First-principles data

Within r²SCAN+rVV10, the reaction O-H* + O-GeMe3* → (O)2GeMe2* + CH4 (later ligand exchange; following O-H* + GeMe4 → O-GeMe3* + CH4; the grafted Ge is bonded to one O of the surface) on a-SiO2 surface with an areal OH density of 4.1 × 10¹⁴ cm⁻² (simulation cell of area 1.45 nm²) (remark: this method missed its lab check on barriers; one patch of a glass that a learned potential made) is found to have an activation barrier of 2.12 eV and a reverse barrier (from the adsorbed products) of 2.47 eV. Within HSE06-D3(BJ)//r²SCAN+rVV10, the reaction PH3(g) + Cl* → PH2* + HCl(g) (exchange with a surface group; the two bonds swap partners) at a surface Ge atom on Cl-covered Ge(110) (surface supercell of 1.36 nm²) (remark: not checked against measurements; includes the strain of a crowded layer) is found to have an activation barrier (from the adsorbed state) of 2.05 eV, a transition-state energy (relative to the separated reactants) of 1.88 eV, a reverse barrier (from the adsorbed products) of 2.08 eV and an overall barrier (largest rise from any state to a later one, desorption included) of 2.05 eV.